- intermetallic CoCuAl<sub>2</sub> in Pmn2<sub>1</sub>, No. 31: EAM (force field) (remark: doubtful: it relaxed to a cell whose proportions differ from the given one's by over 8%) lowest zone-centre optic mode frequency (negative when imaginary) 95.96 cm^-1
- ordered CdTe<sub>0.25</sub>S<sub>0.75</sub> in P-43m, No. 215: HSE06@PBE calculated energy gap 1.58 eV
- lanthanum platinum gold silicide (La<sub>2</sub>Pt<sub>3</sub>AuSi<sub>4</sub>) in Amm2, No. 38: PBEsol D(E) averaged from about 0.4 eV below to about 0.4 eV above E<sub>F</sub> 0.398 states/eV per atom
- copper oxide (Cu<sub>2</sub>O) in Pn-3m, No. 224, (111) face, 7.4 Å film: PBE specific surface energy 0.76 J/m2
- lutetium aluminum gallium oxide (Lu<sub>2</sub>AlGaO<sub>6</sub>) in R3, No. 146: PBEsol crystallographic density D<sub>x</sub> 8.542 g/cc, mean NN distance 1.959 Å, a 5.250 Å, c 13.26 Å, average distance from Al to its 6 nearest neighbors 1.920 Å, average distance from Ga to its 6 nearest neighbors 1.996 Å
- Sn<sub>2</sub>Si<sub>4</sub>C<sub>5</sub>Ge in Cm, No. 8: PBE+D3(BJ) D(E) averaged from about 0.4 eV below to about 0.4 eV above E<sub>F</sub> 0.063 states/eV per atom
- ordered Mo<sub>0.5</sub>W<sub>0.5</sub>Si<sub>2</sub> (100) surface in Cmmm, No. 65, 6.8 Å film: PBEsol E<sub>vac</sub> − E<sub>F</sub> 4.32 eV
- intermetallic TiAg in P4/nmm, No. 129, C<sub>i</sub><sup>×</sup> defect, 32-atom cell: r²SCAN D(E) averaged from about 0.4 eV below to about 0.4 eV above E<sub>F</sub> 0.497 states/eV per atom